Computed values

formula  symmetry  case  functional  remark  result
HfAu5  C2/m  -  BEEF-vdW  -  DOS near EF (about ±0.2 eV) 0.435 states/eV per atom
Se  Pm-3m  (111) surface, 6.4 Å film  vdW-DF3-opt1  -  DOS near EF (about ±0.2 eV) 0.793 states/eV per atom
Mg2LaAu4Zn (11-20) surface  #166  9.0 Å film  r2SCAN+D3(BJ)-ATM  -  DOS near EF (about ±0.2 eV) 0.546 states/eV per atom
VMo4Si3  -  (101) film, about 11 Å thick (on the ordered crystal's own axes)  HISS  -  DOS near EF (about ±0.2 eV) 0.512 states/eV per atom
AuCu5 (100) surface  #65  9.2 Å film  rMS-RPBEl  doubtful: the k-mesh, or the interpolation on it, may be too coarse  DOS near EF (about ±0.2 eV) 0.418 states/eV per atom
Pd3Se2 (100) surface  #63  5.4 Å film  r²SCAN  doubtful  DOS near EF (about ±0.2 eV) 0.431 states/eV per atom
TaTcIrAl (110) surface  #216  13.1 Å film  r²SCAN  -  DOS near EF (about ±0.2 eV) 0.366 states/eV per atom
MgAg3ZnGa (100) surface  #11  22.2 Å film  r²SCAN  -  DOS near EF (about ±0.2 eV) 0.287 states/eV per atom
Ba6Mg2In  #69  -  vdW-DF3-opt1  -  DOS near EF (about ±0.2 eV) 1.019 states/eV per atom
CaZrIr2 (110) surface  #123  6.8 Å film  GGA-PBEsol  -  DOS near EF (about ±0.2 eV) 0.672 states/eV per atom
Zr3Au3Cu2  #189  -  r2SCAN+D3(BJ)-ATM  -  DOS near EF (about ±0.2 eV) 0.930 states/eV per atom
ZrTaC2 (010) surface  #59  9.1 Å film  optB88-vdW  -  DOS near EF (about ±0.2 eV) 0.203 states/eV per atom
Nb5Se2  #139  -  MS-B86bl  -  DOS near EF (about ±0.2 eV) 0.773 states/eV per atom
HfWO4  -  (100) slab, about 10 Å thick ({110} on the underlying tetragonal axes), with Se for the outermost O  GGA-PBEsol  -  DOS near EF (about ±0.2 eV) 0.489 states/eV per atom
Sc2Co2Zn  #71  -  r²SCAN  -  DOS near EF (about ±0.2 eV) 0.661 states/eV per atom
TaNb9  P4/mmm  (110) surface, 9.2 Å film  r²SCAN  -  DOS near EF (about ±0.2 eV) 1.274 states/eV per atom
LaNi2In  R-3m  (10-10) surface, 7.7 Å film  GGA-PBEsol  -  DOS near EF (about ±0.2 eV) 0.674 states/eV per atom
UPt (11-20) surface  #166  4.3 Å film  PBEsol+SOC  -  DOS near EF (about ±0.2 eV) 2.398 states/eV per atom; maximum site-projected spin moment 2.014 μ_B; largest magnitude of the atomic orbital moment μL 1.375 μ_B
DyNi2P2  #139  -  WC  -  DOS near EF (about ±0.2 eV) 3.222 states/eV per atom; spin polarisation of the electronic states near the Fermi level -89.67 %; maximum site-projected spin moment 4.727 μ_B
CdSn2Te3  #139  -  r2SCAN+SOC  -  DOS near EF (about ±0.2 eV) 0.165 states/eV per atom
Nb2Cu3Al (10-10) surface  #194  8.5 Å film  r2SCAN+D3(BJ)  -  DOS near EF (about ±0.2 eV) 0.681 states/eV per atom; spin polarisation of the electronic states near the Fermi level -12.34 %; maximum site-projected spin moment 0.426 μ_B
Zr5Ru4Ni (110) surface  #123  6.8 Å film  HSE  -  DOS near EF (about ±0.2 eV) 0.514 states/eV per atom
Y2NiSi2  #12  -  HSE03  -  DOS near EF (about ±0.2 eV) 0.654 states/eV per atom
Sc3Pt2Al (100) surface  #71  5.3 Å film  DFT-LDA  -  DOS near EF (about ±0.2 eV) 0.875 states/eV per atom
WTiC2 (10-10) surface  #157  14.8 Å film  DFT-LDA  -  DOS near EF (about ±0.2 eV) 0.437 states/eV per atom
HfSbTe  #71  -  TM  -  DOS near EF (about ±0.2 eV) 0.174 states/eV per atom
La2Mn2CGe2  C2/m  -  GGA-PBEsol  -  DOS near EF (about ±0.2 eV) 0.917 states/eV per atom; Hill-averaged shear modulus GH 48.42 GPa; VRH Young's modulus 123.5 GPa; VRH Poisson's ratio 0.275; longitudinal wave speed cL in a polycrystal 4.665 km s⁻¹; isotropic aggregate VS 2.597 km s⁻¹
MgLaAu2Zn2 (10-10) surface  #164  3.9 Å film  r²SCAN  -  DOS near EF (about ±0.2 eV) 0.531 states/eV per atom
TaMo2C (11-20) surface  #194  6.0 Å film  optB88-vdW  doubtful: the cells may differ in a second way, such as a distortion that only some of them made, so their differences needn't come from the stated change  DOS near EF (about ±0.2 eV) 0.746 states/eV per atom
SrScAs (100) surface  #139  4.4 Å film  r²SCAN  -  DOS near EF (about ±0.2 eV) 1.734 states/eV per atom
CaPt2Ga2  P4/nmm  (100) surface, 4.1 Å film  HSE  doubtful  DOS near EF (about ±0.2 eV) 0.234 states/eV per atom
Zr3ZnO (110) surface  #63  12.9 Å film  r²SCAN  -  DOS near EF (about ±0.2 eV) 0.763 states/eV per atom